First-principles data

crystal	symmetry	case	theory	remark	result
BaLa2Zn3	P4/mmm	-	PET-MAD-S 1.6 (machine-learned potential)	-	lowest optical phonon at the zone centre (negative if imaginary) 44.44 cm⁻¹
Pt5Cr	P4/mmm, No. 123	-	r2SCAN meta-GGA	-	formation energy -0.14 eV/atom
Sc2NiIr	Cmmm	-	r2SCAN meta-GGA	-	lattice constant a 6.389 Å; lattice constant b 6.415 Å; lattice constant c 3.157 Å; density 8.748 g/cm³; mean distance to the nearest neighbour 2.759 Å; mean distance from Ni to its 8 nearest neighbours 2.760 Å
MnFeZnAl3	I4/mmm	-	DFT (PBEsol)	-	density 5.603 g/cm³; mean distance to the nearest neighbour 2.502 Å; lattice constant a 4.151 Å; lattice constant c 17.69 Å; mean distance from the Zn site to its 12 nearest neighbours 2.769 Å
MgCdF4	I41md	-	DFT (PBEsol)	-	bulk modulus 88 GPa
Ba4SeTe3	Cmmm, No. 65	ε_biax = +1.6% in the (001) plane, all other strains zero	DFT (PBEsol)	-	energy relative to the unstrained cell 4.876 meV/atom; mean in-plane stress, positive in tension 1.173 GPa
AlGaB3N5	R3m, No. 160	-	vdW-DF-C09	doubtful: it includes the strain energy of another functional's geometry	formation energy -1.15 eV/atom
AgPtSc2	P4/mmm, No. 123	-	HISS	-	calculated band gap 0.00 eV
MgCa3PSbI2	Pm, No. 6	-	r2SCAN+rVV10	-	hole mass (harmonic mean over directions) 0.526 m_e
TiZr	P-6m2, No. 187	1/1 superlattice	DFT (PBEsol)	-	density of states within about 0.4 eV of the Fermi level 1.294 states/eV per atom; Drude plasma energy (mean over directions) 3.696 eV; Drude plasma energy (in the basal plane) 3.835 eV; Drude plasma energy (along c) 3.403 eV; resistivity times mean free path, ρλ (mean over directions) 14.09 10⁻¹⁶ Ω m²; resistivity times mean free path, ρλ (in the basal plane) 14.09 10⁻¹⁶ Ω m²
Hg2ZnSSe2	P3m1	-	r2SCAN+rVV10+SOC	-	volume 25.4 Å³/atom
Ru3Ta	Pm-3m, No. 221	-	PET-OMat-S (machine-learned potential)	-	volume 14.8 Å³/atom
CaOBr	C2/m	-	r2SCAN+D3(BJ)	-	volume 21.4 Å³/atom
V2TaN3	P63mc, No. 186	-	HSE06 hybrid DFT	-	calculated band gap 0.00 eV
PtSnO4	I41md, No. 109	-	AM05	-	mean electron effective mass 0.44 m_e
Cu2MgGeTe4	I-42m, No. 121	-	GW (G0W0@r2SCAN)	-	calculated band gap 0.66 eV
Mg4SSe2Te	P-4m2	-	PET-OMAD-S (machine-learned potential)	-	shear modulus (Hill average) 12.88 GPa; Young's modulus (Hill average) 35.24 GPa; elastic constant C11 67.00 GPa; elastic constant C12 28.72 GPa; elastic constant C13 40.29 GPa; elastic constant C33 49.12 GPa
Hg3S2Te	P3m1	on the lattice of Cd3S2Te	r2SCAN meta-GGA	-	mean distance to the nearest neighbour 2.588 Å; mean distance from the Hg site to its 4 nearest neighbours 2.649 Å
HgSiF6	R-3	on the lattice of HgGeF6	HSE06 hybrid DFT	-	calculated band gap 5.27 eV
MgScCu2	P63/mmc	-	HSE06 hybrid DFT	doubtful: it includes the strain energy of another functional's geometry	formation energy -0.18 eV/atom
GaAl3C2O2	Fmm2, No. 42	-0.8% [010] uniaxial strain	DFT (PBEsol)	doubtful	static dielectric constant 12.6
iodine(III) chloride (ICl3)	P-1, No. 2	-	rVV10	without LO-TO splitting	highest zone-center phonon frequency 313 cm-1
NaO3	P21	-1% uniaxial strain along [001]	r2SCAN+rVV10	-	density of states within about 0.2 eV of the Fermi level 1.123 states/eV per atom; energy relative to the unstrained cell 0.114 meV/atom; uniaxial stress, positive in tension -0.198 GPa
SnSi7	P3m1, No. 156	-0.8% [1-100] uniaxial strain	GFN1-xTB (tight binding)	-	volume 23.0 Å³/atom
MoNb	Cmmm, No. 65	-	r2SCAN meta-GGA	-	electron-phonon coupling constant λ 0.338; electrons' mean free path at 300 K 13.58 nm
TaLaBa2O6	R-3, No. 148	+0.8% [1-100] uniaxial strain	DFT (PBEsol)	doubtful: the cells may differ in a second way, such as a distortion that only some of them made, so their differences needn't come from the stated change	lowest optical phonon at the zone centre (negative if imaginary) 67.31 cm⁻¹
Cu2Pd	C2/m, No. 12	+2.4% [100] uniaxial strain	r2SCAN meta-GGA	without LO-TO splitting	highest zone-center phonon frequency 238 cm-1
Na2MgCl4	Cmmm	-	r2SCAN+D3(BJ)	-	static dielectric constant 4.7
Cu3ZrSc2	P4/mmm, No. 123	-	DFT (PBEsol)	-	density of states within about 0.2 eV of the Fermi level 0.941 states/eV per atom; shear modulus (Hill average) 35.29 GPa; Young's modulus (Hill average) 95.34 GPa; elastic constant C11 129.6 GPa; elastic constant C12 97.60 GPa; elastic constant C13 89.25 GPa
Ni5Ta	P-62m, No. 189	-4.5% [0001] uniaxial strain	OFR2	-	calculated band gap 0.00 eV
Ba6ZrSe8	Fm-3m	-	PET-OMAD-S+D3(BJ) (machine-learned potential)	-	shear modulus (Hill average) 21.60 GPa; Young's modulus (Hill average) 54.74 GPa; elastic constant C11 91.41 GPa; elastic constant C12 13.14 GPa; elastic constant C44 14.18 GPa; highest zone-centre vibration of the computed cell 166.6 cm⁻¹
Mg2Pb3S5	R-3m	-	DFT (PBEsol)	-	shear modulus (Hill average) 34.21 GPa; Young's modulus (Hill average) 87.46 GPa; elastic constant C11 100.2 GPa; elastic constant C12 42.47 GPa; elastic constant C13 49.19 GPa